Calculated properties

Task: estimate the revTPSS result for GeSi7 (I-42m) (+2% biaxial strain parallel to (001)).
Answer: strain energy 5.824 meV per atom and average in-plane normal stress (+ tensile, − compressive) 3.132 GPa

Task: estimate the AM05 result for LiCs3Br4 (Pm-3m) (remark: doubtful: the cell and its end members may not have kept one structure).
Answer: excess enthalpy over a mechanical mixture of Fm-3m LiBr and Fm-3m CsBr 145.9 meV per atom

Q: What does DFT (PBEsol) give for InNa2AsIBr5 (P1)?
A: The ΔH_f is -0.99 eV per atom.

Q: What does SCAN+rVV10 give for SnAl3Ru4 (Pmmm)?
A: The ΔH_f is -0.64 eV per atom.